First-principles data

Compound  Symmetry  Theory  Mean atomic volume [Å³ per atom]
Cu1 O6 S2 Sr1  P-1, triclinic  r2SCAN  15